Computed values

Task: estimate the Boltzmann equation in r2SCAN+rVV10 result for Ge3TeSe2 in P3m1.
Answer: off-diagonal share of the lattice thermal conductivity at 300 K from r2SCAN Boltzmann transport 10.14 %, ratio of largest to smallest principal lattice thermal conductivity at 300 K from the phonon Boltzmann equation at the r²SCAN level 2.07, lattice contribution to the thermal conductivity along the least conducting axis at 300 K, calculated by solving the BTE with the r²SCAN functional 1.23 W/mK, r2SCAN BTE mode-averaged phonon linewidth normalized by frequency at 300 K 2.98 % and BTE-calculated mean phonon thermal conductivity κph at 300 K using the r²SCAN functional 2.11 W/mK

Q: What does r2SCANh give for P2-type CoNaO₂?
A: The calculated Eg^dir is 3.34 eV, the crystallographic density Dx is 5.12 g/cm³ and the energy above the convex hull of competing phases is 13 meV per atom.

Task: estimate the r²SCAN result for triclinic LaLiNdO₆Sb in P1̄, No. 2.
Answer: crystallographic density Dx 6.63 g/cm³ and energy above the convex hull of competing phases -2 meV per atom

Task: estimate the r2SCAN+rVV10 result for SrGa2As2 in P2/m.
Answer: shear modulus 42 GPa and Young's modulus 101 GPa

Task: estimate the rev-vdW-DF2 result for HgNO3 in P21.
Answer: heat of formation -0.38 eV per atom

Task: estimate the DD-r2SCANH with spin-orbit coupling result for monoclinic As₂O₉Zr₂ in C2/m, No. 12.
Answer: calculated electronic band gap 7.94 eV

Task: estimate the r²SCAN result for a (010)-oriented surface of orthorhombic TaRu₂ intermetallic in Pnma, No. 62.
Answer: γ_surf 2.95 J m⁻²

Q: What does r2SCAN with independent particles and HSE06's gap, at long wavelengths give for orthorhombic aluminum tin oxide (Al₂SnO₄) in Ama2, No. 40 (gap: HSE06, wavelength: 589, thickness: 500)?
A: The zero-frequency IPA refractive index n(0) is 1.847 and the static birefringence Δn (IPA) is 0.087.

Q: What does G₀W₀@r2SCAN give for cubic AuGeTe in P2₁3, No. 198 (start: r²SCAN)?
A: The G0W0 electron lifetime at 2 eV is 8.3 fs, the G0W0 electron inelastic mean free path at 2 eV is 3.21 nm, the G0W0 hole lifetime at 2 eV is 6.9 fs, the hole IMFP at 2 eV (G0W0) is 3.2 nm and the G0W0 electron inelastic mean free path at 5 eV is 1.3 nm.

Q: What does r²SCAN give for triclinic lithium niobium vanadium oxide (Li₃Nb₄VO₁₂) in P1, No. 1?
A: The heat of formation is -2.75 eV per atom.

Task: estimate the r²SCAN result for Mn2Pd5Au5 in C2/m.
Answer: heat of formation -0.29 eV per atom

Task: estimate the an optimally tuned hybrid result for tetragonal O₅S₂Tb₂Ti₂ in I4/mmm, No. 139 (remark: 4f levels left out).
Answer: calculated electronic band gap 2.45 eV

Task: estimate the r2SCAN, harmonic result for hexagonal Hf₅Sn₃ intermetallic in P6₃/mcm, No. 193.
Answer: highest r2SCAN phonon frequency 228 cm⁻¹, ω_min at cell-doubling q-points (r2SCAN, negative if imaginary) 37 cm⁻¹ and r2SCAN upper-to-lower edge frequency ratio of the lowest phonon band gap (1 if no gap) 1.00

Task: estimate the HSE06, with r2SCAN's spin-orbit correction result for HfGe2O6 in C2/c (wavelength: 155, thickness: 2000, diameter: 50, bias: 3, gap: HSE06, bands: semilocal).
Answer: calculated bandgap of the photodiode absorber 5.97 eV

Q: What does r²SCAN give for orthorhombic calcium lead oxide (Ca₂PbO₄) in Pbam, No. 55?
A: The ε∞ is 4.27, the minimum optical phonon frequency at q = 0 is 77 cm⁻¹, the maximum phonon frequency ω_max at Γ (with NAC) is 580 cm⁻¹, the wavenumber of the lowest infrared-active vibration is 84 cm⁻¹ and the zero-frequency birefringence is 0.413.

Q: What does HSE06 give for tetragonal aluminum tantalum oxide (AlTa₂O₆) in P4₂/mnm, No. 136?
A: The max. atomic moment is 0.19 Bohr magnetons, the saturation magnetization is 0.00 T and the E(lowest non-FM order) − E(FM) is -8 meV per magnetic atom.

Task: estimate the the Boltzmann equation for a metal (r2SCAN, scaled by Ziman's formula, with PBEsol's spin-orbit correction) result for Ta3Zn in Fm-3m.
Answer: phonon contribution to the resistivity at 77 K from Ziman's formula with the r2SCAN functional and any spin-orbit coupling (SOC) correction 12.95 μΩ·cm

Task: estimate the strained cells' stresses (r2SCAN+rVV10) result for LiGaO2 in Pna21.
Answer: P-wave modulus (AMSET input) 165 GPa

Task: estimate the r2SCAN+U result for monoclinic radium chromium oxide (RaCr₂O₆) in C2/m, No. 12.
Answer: magnetic moment 0.22 Bohr magnetons per atom

Q: What does r2SCAN+rVV10 give for the (02-21) surface of HgZnTeS in R3m?
A: The γ_surf is 0.50 J m⁻².

Task: estimate the PBEsol result for trigonal LiBa₂Sn₆ intermetallic in P3̄m1, No. 164.
Answer: heat of formation -0.52 eV per atom

Task: estimate the r²SCAN result for the (11-3) surface of Ca2ScNbO6 in P21/c.
Answer: γ_surf 1.33 J m⁻²

Q: What does r²SCAN give for rhombohedral hafnium oxide (Hf₆O) in R3̄, No. 148?
A: The magnetic moment is 0.00 Bohr magnetons per atom.

Task: estimate the r2SCAN+rVV10 result for rhombohedral BrMo₃Se₃ in R3̄, No. 148.
Answer: crystallographic density Dx 6.49 g/cm³, energy above the convex hull of competing phases 12 meV per atom, crystal binding energy relative to isolated atoms 4.59 eV per atom and density of states at the Fermi level 0.45 per eV per atom